Simulation summary

Y8PtTe4Se3 (R-3m)
functional: r2SCAN+rVV10
tellurium 5p occupation number per atom: 4.6
occupied Te 5p band center relative to the Fermi level: -4.18 eV
selenium 4p occupation number per atom: 4.6
occupied Se 4p band center relative to the Fermi level: -5.05 eV